Computed values

With PBEsol + Landauer transport, we obtain for the Σ13 (320)[001] symmetric tilt grain boundary in bcc W (remark: the same calculation in r2SCAN missed its lab check) a specific resistance of 1.02 fΩ m², a mean electron reflection probability of 48.2 % and a Landauer conductance per area of 0.4737 ×10¹⁵ S/m².